DFT results

cubic Te (tellurium) in Pm-3m, No. 221, (001) slab, d_slab = 9.7 Å | r2SCAN+SOC (remark: doubtful) | density of states N(E) averaged over approximately EF ± 0.2 eV 0.609 states/eV per atom
tetragonal PdAu4Ag4(100) in I4/mmm, No. 139, d_slab = 8.6 Å | HSE06 hybrid DFT (remark: doubtful) | density of states N(E) averaged over approximately EF ± 0.2 eV 0.297 states/eV per atom
Pd4AuSn in C2/m, (110) surface, 14.2 Å film | HISS | density of states N(E) averaged over approximately EF ± 0.2 eV 0.286 states/eV per atom
tetragonal YSc2ZrSb2(100) in I4mm, No. 107, d_slab = 8.3 Å | r2SCAN meta-GGA | density of states N(E) averaged over approximately EF ± 0.2 eV 1.073 states/eV per atom
VPd, (001) film, about 12 Å thick, with Ag for the outermost Pd | DFT (PBEsol) (remark: doubtful) | density of states N(E) averaged over approximately EF ± 0.2 eV 1.194 states/eV per atom
tetragonal LaTeSe2O(100) in P4/nmm, No. 129, d_slab = 8.2 Å | DFT (PBEsol) | density of states N(E) averaged over approximately EF ± 0.2 eV 0.310 states/eV per atom
cubic Po (polonium) in Pm-3m, No. 221 | SOGGA | density of states N(E) averaged over approximately EF ± 0.2 eV 0.583 states/eV per atom | mean magnitude of the group velocity on the Fermi surface 15.88 10⁵ m/s
orthorhombic Cu2SnS3 (dicopper tin trisulfide) in Imm2, No. 44 | r2SCAN+SOC | density of states N(E) averaged over approximately EF ± 0.2 eV 0.043 states/eV per atom